Calculated properties

Within HSE06 on r2SCAN geometries, an O atom (bonded to 2 In and 1 Zn at 1.86 to 2.10 Å) in low-density a-InGaZnO4 model with ρ = 5.53 g·cm⁻³ (defect-free, quenched sample 5) (remark: such values missed their lab check; a learned potential made the glass) is found to have a ¹⁷O quadrupolar coupling constant C_Q of 4.85 MHz.